tetragonal W$_{5}$Si$_{3}$, phosphorus dissolved at low concentration by DFT (r2SCAN) (remark: it replaces Si) → dissolution energy at saturation 0.85 eV, ΔV -1.2 Å³ per solute atom
MgGeTeO$_{6}$ in No. 163, point defect $\mathrm{Al_{Ge}}$ by hybrid DFT (HSE06) (remark: further charges may be stable) → E(0/−1) - E$_{VBM}$ 1.08 eV, E$_{CBM}$ - E(0/−1) 3.65 eV